Computed values

Formula & Symmetry & Case & Method & Remark & Result \\
\hline
BN & F-43m & P on B's site, neutral & r²SCAN + T-matrix and Boltzmann transport & this method missed its lab check & lattice thermal conductivity at 300 K (1e17 defects/cm³) 813 W/(m K); lattice thermal conductivity at 300 K (1e18 defects/cm³) 796 W/(m K); lattice thermal conductivity at 300 K (1e19 defects/cm³) 677 W/(m K); lattice thermal conductivity at 300 K (1e20 defects/cm³) 369 W/(m K); lattice thermal conductivity at 300 K (1e21 defects/cm³) 151 W/(m K) \\
cleavage of the Si-O bond in the HSQ model cluster SiH$_3$-OSiH$_3$ by aqueous F⁻ & - & 3 further explicit waters, etchant at 1 mol/L, associative path & ωB97M-V/SMD//B3LYP-D4 & this method missed its lab check & electronic energy of the reactant complex relative to the separated reactants -19.2 kJ/mol; electronic energy of the intermediate relative to the separated reactants (adduct) -44.3 kJ/mol; electronic energy of the product complex relative to the separated reactants -28.3 kJ/mol \\
gas-phase dissociative ionization e⁻ + W(NtBu)2 → W(NtBu)⁺ + NtBu + 2 e⁻ & - & - & PBE0-D3(BJ)//ωB97X-D3(BJ) & not checked against measurements & thermochemical threshold energy at 0 K 11.68 eV \\
decomposition of surface-bound CH$_2$CC(O)CCHCHC to surface-bound CHCC(O)CCHCHC and hydrogen adatom on Ir(111) & - & - & rev-vdW-DF2 & - & C-H distance in the transition state (breaking bond) 1.40 Å; magnitude of the transition state's imaginary frequency (rigid slab) 565 cm-1; net Bader charge on the adsorbate in the transition state -0.78 e; zero-point correction to the forward barrier -0.11 eV \\
RuAl(110) (clean surface) & - & Cl atom (in Cl3Hf; bonded to Hf, and to Ru of the surface) of reacted HfCl4 (split into Cl3Hf (on Al and Ru) and Cl (on Al and Ru)), coverage 1.00 per nm² & PBEsol ΔSCF on r²SCAN+rVV10 geometries & not checked against measurements; other products may be lower & core-level Cl 2p3/2 binding-energy shift (relative to Cl bonded to Hf in gaseous HfCl4, after adding the adsorbate-free surface's work function) -2.35 eV \\
Co(CO)$_2$ on Co(0001) & - & - & optB88-vdW//rev-vdW-DF2 & the same calculation in rev-vdW-DF2 missed its lab check & formation energy (against Co(s), CH4(g), H2O(g) and H2(g)) 2.74 eV \\
GeH$_4$ on an initially clean (100) surface of TiN & - & coverage 0.86 per nm², intact & r²SCAN+rVV10 & the program warned about an electronic state & net Bader charge on the adsorbate -0.03 e; work function change on adsorption -0.15 eV \\
C54 TiSi2 & Fddd & N migration by the interstitial mechanism, path: the lowest for long-range travel along one line & r²SCAN & a rival form or path lies close; not checked against measurements & lowest principal value of the saddle's elastic dipole less the ground state's orientation average (positive if it expands the crystal) -7.0 eV; middle principal value of the saddle's elastic dipole less the ground state's orientation average (positive if it expands the crystal) -0.9 eV; highest principal value of the saddle's elastic dipole less the ground state's orientation average (positive if it expands the crystal) 5.5 eV \\